r2SCAN0 gives vanadium-site Ag (Ag_V) in fergusonite yttrium vanadate (1 of 4 replaced) a calculated ε(lowest unoccupied) − ε(highest occupied) of 2.500 eV.
vdW-DF-cx predicts that a (11-20)-oriented Pb3Sn2Se2Te3 surface [R3m, no. 160] (8.8 Å thin film) has an electron affinity χ of 3.88 eV.
DFT-r2SCAN predicts that O-site S (S_O) (next to 1 P) in serrabrancaite (H2MnPO5) (1 of 20 replaced) (remark: not the ground state) has a substitutional energy of 3.38 eV.
DFT-PBEsol predicts that La3CSb [Pm-3m, no. 221] has a Poisson's ratio (Voigt–Reuss–Hill average) of 0.252, a polycrystalline longitudinal sound velocity of 4.251 km/s, an aggregate shear-wave velocity VS of 2.447 km/s and a Debye temperature from elastic wave velocities of 270.5 K.